1. pristine (111) facet of Ni, ordered monolayer of the thiol C18H38S (R-SH → RS* + ½ H2, R = octadecyl), packing density 4.81 molecules/nm², 1 per supercell: rev-vdW-DF2 count of tail torsion angles in the gauche state 0 per cell, average number of bonds anchoring the adsorbate to the surface 3 per molecule, average S–Ni bond length (molecule–surface) 2.24 angstrom
2. pristine (111) facet of Al, ordered monolayer of the carboxylic acid C19H38O2 (R-COOH → RCOO* + ½ H2, R = octadecyl), packing density 4.15 molecules/nm², 2 per supercell: rev-vdW-DF2 count of tail torsion angles in the gauche state 0 per cell, average number of bonds anchoring the adsorbate to the surface 2 per molecule, average O–Al bond length (molecule–surface) 1.93 angstrom